| Compound | Method | Remark | Mass per unit volume [g/cm3] | Young's modulus (Y) [GPa] | Average cation CN | Mean nearest-neighbour bond distance [angstrom] | Formation energy [eV per atom] |
|---|---|---|---|---|---|---|---|
| amorphous 50PbO·50TeO₂ | r²SCAN+rVV10 | a learned potential made the glass | 6.997 | 32.5 | 4.50 | 2.261 | -1.22 |
| a-Hf₀.₈₅Zr₀.₁₅O₀.₈N₀.₈ | r²SCAN+rVV10 | a learned potential made the glass | 9.385 | 160 | 5.91 | 2.140 | -2.68 |